Simulation summary

- Zn10SeSTe8 (C222): PET-OMat-S (machine-learned potential) bulk modulus 45 GPa
- ScCuOS (R-3m): DFT (PBEsol) calculated band gap 1.11 eV